First-principles data

[PBEsol] ordered BaHf₀.₅Zr₀.₅SiO₅ (No. 2) (remark: doubtful: the cell and its end members may not have kept one structure): E_mix (ref. BaHfSiO₅ and BaZrSiO₅, both C2/c) = -0.108 meV/atom